First-principles data

Within r2SCAN+SOC, Pb_Sb in Zr₅Sb₃As in P6₃/mcm (1-in-12 replacement) is found to have a density of states within about 0.4 eV of the Fermi level of 0.518 states/eV per atom.

The (0001) surface of Fe6Ga in R-3m (11.4 Å film) was studied in r²SCAN, where its net magnetic moment equals 2.30 μB/atom.

Within MACE-MPA-0 (machine-learned potential), Fe₃Co₂PtNi₆ in Pm is found to have a volume of 11.7 Å³/atom.

Ni₃AuC in R-3m was studied in GGA-PBEsol, where its lattice constant a equals 5.361 Å, its lattice constant c equals 6.564 Å, its density equals 11.74 g/cm³, its mean distance to the nearest neighbour equals 2.052 Å and its mean distance from Au to its 12 nearest neighbours equals 2.680 Å.

K2MgH4 in I4/mmm was studied in SevenNet-l3i5 (machine-learned potential), where its formation energy equals -0.25 eV/atom.

The (110) surface of Cu4Si in I4/m (7.9 Å film) was studied in LDA, where its work function equals 4.10 eV.

The (001) surface plane of η-AuSn₄ in Ccce (6.5 Å thick film) was studied in GGA-PBEsol, where its surface energy equals 0.58 J/m2.

O substituting for F in BaRhF6 in R-3m (8.33% O) was studied in r²SCAN (remark: doubtful: the cells may differ in a second way, such as a distortion that only some of them made, so their differences needn't come from the stated change), where its density of states within about 0.4 eV of the Fermi level equals 0.180 states/eV per atom and its spin polarisation near the Fermi level equals -78.50 %.